Simulation summary

Crystal & Symmetry & System & Method & Remark & Result \\
\hline
monoclinic hafnium(IV) oxide & P2₁/c, #14 & Cd incorporated on the Hf sublattice, total magnetic moment 0 μB for q = 0 and 1 μB for q = -1 & HISS & a lower electronic state was found; one charge is never the lowest (negative U); one vibration describes it poorly; such values missed their lab check & SHR in charge state 0, from the geometry of charge state -1 38; effective vibrational quantum ħΩ at charge 0 along the generalized coordinate Q between charge states 0 and -1 84 meV; effective vibrational quantum ħΩ at charge -1 along the generalized coordinate Q between charge states 0 and -1 29 meV \\
alpha-quartz SiO2 & P3221 & interstitial Fe, net spin 3 μB at charge -1 and 2 μB at charge -2, in a metastable form at charge -2 & DFT-r2SCAN & one vibration describes it poorly; from an extrapolated curve; such values missed their lab check & SHR in charge state -2, from the geometry of charge state -1 79 \\
alpha-aluminum(III) oxide & R3̄c, #167 & Al vacancy, net magnetization 2 μB (q = +1), 3 μB (q = 0), metastable geometry for q = 0 & DD-r2SCAN & one vibration describes it poorly; such values missed their lab check & SHR in charge state +1, from the geometry of charge state 0 12; effective vibrational quantum ħΩ at charge +1 along the generalized coordinate Q between charge states +1 and 0 110 meV; SHR in charge state 0, from the geometry of charge state +1 110; effective vibrational quantum ħΩ at charge 0 along the generalized coordinate Q between charge states +1 and 0 47 meV; emission FWHM at 0 K for electron capture in charge state +1 1.36 eV \\
β-trisilicon tetranitride & P6₃/m, #176 & Ge incorporated on the Si sublattice, total magnetic moment 1 μB for q = -1 and 0 μB for q = -2 & DFT-HSE06 & one charge is never the lowest (negative U); it has rearranged away from the named sites; one vibration describes it poorly; such values missed their lab check & SHR in charge state -1, from the geometry of charge state -2 45; effective vibrational quantum ħΩ at charge -1 along the generalized coordinate Q between charge states -1 and -2 37 meV; SHR in charge state -2, from the geometry of charge state -1 95; effective vibrational quantum ħΩ at charge -2 along the generalized coordinate Q between charge states -1 and -2 27 meV; 0 K emission peak width (FWHM) for capture of a VBM hole by the -2 charge state 0.48 eV \\
diamond cubic Si & Fd-3m & interstitial Au, net spin 0 μB at charge +1 and 1 μB at charge 0 & DFT-r2SCAN & one charge is never the lowest (negative U); one vibration describes it poorly; from an extrapolated curve; such values missed their lab check & SHR in charge state 0, from the geometry of charge state +1 15 \\